AlN, point defect S$_{N}$, charge 0, spin 1/2, about Cs symmetry, nucleus: N with 4 Al at 1.86 to 1.90 Å, 1.88 Å from the atom with the most spin, mean of 2 alike | PBEsol on HSE06 geometries | isotropic hyperfine parameter A$_{iso}$ of ¹⁴N 36.0 MHz | ¹⁴N anisotropic hyperfine constant b (A∥ = a + 2b) 1.72 MHz | ¹⁴N NQCC -0.52 MHz | net spin within the atom's Voronoi cell 0.050 electrons
PF3 adsorbed on Si-terminated PtSi(011) (axes b < a < c) precovered with 10.1 Si per nm², 1.58 nm² cell | r²SCAN+rVV10//rev-vdW-DF2 (remark: the same calculation in rev-vdW-DF2 missed its lab check on clean surfaces; it binds differently on the clean surface) | change in adsorption energy relative to the clean surface (positive = weaker binding) 0.37 eV
AlF3, recoiling F atom, α-AlF3 structure, bonded to 2 Al, 176-atom cell at 0 K, kicked along [-0.74 -0.26 1 0.58], 97° from pointing at a bonded neighbour, on a line that passes 0.1 Å from the F atom 2.9 Å ahead | r²SCAN molecular dynamics (remark: not checked against measurements; from the kinematics of one head-on collision with a free atom) | minimum xenon ion kinetic energy to reach the recoil threshold for any stable defect 53.7 eV | knock-on threshold E$_{th}$ (incident electron energy, any stable defect) 175 keV
reaction Me-amd* → CH3CNCH3* + CH3N* on Al/Cu-terminated θ-CuAl2(101), Me-amd: N,N'-dimethylacetamidinate | harmonic transition-state theory on rev-vdW-DF2 (remark: this method missed its lab check on barriers) | log10 of the forward rate constant in s⁻¹ at 200 °C 2.1 | log10 of the forward rate constant in s⁻¹ at 300 °C 4.0 | log10 of the forward rate constant in s⁻¹ at 400 °C 5.3 | log10 k$_b$ (s⁻¹ per site, unit coverages) at 300 °C 2.0
zinc-blende CdS, point defect Pd$_{i}$ | hybrid DFT (HSE06) (remark: a lower state may be missing; less sure for a partly filled d or f shell; this method missed its lab check) | (+/0) donor level above the valence band 0.94 eV | donor ionization energy (+/0) 1.17 eV
ferroelectric Pca2_1 HfO$_2$(111) film sandwiched between Ru(0001) electrodes under short-circuit conditions, 6 cation planes thick, hcp Ru strained to fit the film, abrupt single-domain model, polarization counted from cubic fluorite, with 1/2 O added and 1/2 H added for each outermost cation at its top interface, polarized away from the top interface | r²SCAN+rVV10 (remark: not checked against measurements) | n-type Schottky barrier shift at the top interface with respect to the stoichiometric case 0.44 eV
InGaZnO$_4$ (P2/m), V$_{Ga}$–Si$_{Ga}$ center, with its cations ordered, net spin 1 μB at charge -1 and 0 μB at charge -2, in a metastable form at charge -1 | DD-r²SCAN + one-dimensional multiphonon theory with HSE06 coupling (remark: one charge is never the lowest (negative U); such values missed their lab check badly, and real capture can be far faster) | electron capture cross-section σ$_n$ at room temperature via direct multiphonon emission, defect charge q = -1 before capture 1.8e-18 cm²
non-crystalline SiC hydrogenated to 42 at.% H (cell formula Si$_{40}$C$_{44}$H$_{60}$), reaction Si-CH3 + H2S → Si-SH + CH4 of one molecule with one Si-CH3 bond, at one 1.89 Å bond picked for a low product, with the attacked Si bonded to 4 C, and the leaving C to 3 H and 1 Si at angles of 104°, 109° and 122° to the bond | transition-state theory on r²SCAN+rVV10 (remark: not checked against measurements; the glass is a bond-switching model; the highest of 2 saddles; no tunnelling or back reaction) | log10 of the pre-exponential factor in s⁻¹ at 900 °C, including the zero-point contribution 12.6
amorphous In-Ga-Zn oxide (In:Ga:Zn = 3:2:1), In atom (bonded to 5 O; 3.00 Å from the defect) at interstitial H (charge -1; as H on metal; nearest metals Ga at 1.6 Å, Ga at 2.9 Å, In at 3.0 Å, Zn at 3.5 Å and Ga at 3.5 Å) | DFT (r2SCAN) (remark: such values missed their lab check, which had only other elements; a learned potential made the glass; usually not the lowest form at this charge; the sign means little, as η is near 1) | C_Q(¹¹⁵In) -209 MHz | η (EFG) 0.95
CoCp2 adsorbed on Co/Si-terminated CoSi(100) precovered with 14.1 Si per nm², 1.56 nm² cell | r²SCAN+rVV10//rev-vdW-DF2 (remark: the same calculation in rev-vdW-DF2 missed its lab check on clean surfaces; the energy of spin polarization is rev-vdW-DF2's; the slab's lower magnetic state isn't used) | change in adsorption energy relative to the clean surface (positive = weaker binding) 0.23 eV
amorphous Ga-Zn oxide (Ga:Zn = 5:1), Zn atom (bonded to 4 O; 3.32 Å from the defect) at an O vacancy holding two H (charge +2; as one H on metal and a hydroxyl; the missing O was bonded to 2 Ga and 1 Zn; nearest metals Ga at 1.8 Å, Ga at 2.1 Å, Zn at 2.5 Å, Ga at 2.9 Å and Ga at 3.1 Å) | LAK on r²SCAN geometries (remark: such values missed their lab check; a learned potential made the glass) | nuclear quadrupole coupling constant C_Q of ⁶⁷Zn -24.9 MHz
rearranged form of bare monoclinic HfO2(001), after adsorbing 8.5 HBr per nm², removal of one surface atom as HfBr4(g), 1.05 nm² cell | HSE06//r²SCAN+rVV10 (remark: not checked against measurements; a rebuilt layer, which a real surface needn't reach; an upper bound) | lowest removal energy found among the sites, with any ligands supplied by the surface 1.46 eV
rhombohedral Bi2Se3 (R-3m), Be on Bi's site | hybrid DFT (HSE06) | distance between Be and its nearest neighbor Se in the +1 charge state 2.23 Å | beryllium displacement from the lattice site in the +1 charge state 0.91 Å | distance between Be and its nearest neighbor Se in the -1 charge state 2.18 Å | beryllium displacement from the lattice site in the -1 charge state 1.02 Å
orthorhombic Sb$_2$S$_3$, point defect Be$_{Sb}$, on the 4c site with 6 S neighbours at a mean 2.84 Å, with the pure elements as reservoirs | hybrid DFT (HSE06) (remark: not checked against measurements) | defect formation enthalpy with the Fermi energy at midgap -0.86 eV | stable charge state q at midgap E$_F$ -1 e | defect formation energy ΔH$_D$,q (q = +1, E$_F$ = E$_V$) -1.42 eV | defect formation energy ΔH$_D$,q (q = -1, E$_F$ = E$_V$) 0.06 eV
NbC (Fm$\bar{3}$m), F bound to the C vacancy, F next to 6 Nb and 12 C | DFT (r2SCAN) (remark: not checked against measurements) | ZPE-uncorrected E$_{bind}$(F_i–vacancy) with attraction taken as positive 4.11 eV | E$_{bind}$(F_i–vacancy) incl. ZPE (attraction positive) 4.12 eV
Cu on Ga's site near the interface of amorphous Al2O3 on amorphous InGa3Zn2O8, 0.4 Å into the amorphous InGa3Zn2O8 from interface 1, at a site bonded to 4 O | TASK (remark: one site in one model; a metastable level in HSE06; the glass itself may hold the carrier; includes a wider rearrangement of the stack; not converged with the cell's size; its depth differs with its charge) | trap energy E$_T$ − E$_V$ for the +3/+2 transition, with respect to the a-InGa$_3$Zn$_2$O$_8$ valence band 0.26 eV | trap energy E$_T$ − E$_V$ for the +2/+1 transition, with respect to the a-InGa$_3$Zn$_2$O$_8$ valence band 0.82 eV